Calculated properties

| formula | space group | functional | incompressibility [GPa] |
|---|---|---|---|
| rhombohedral Ba1 Br1 P1 Sr1 | R3m, #160 | PET-OMAD-S (machine-learned potential) | 29 |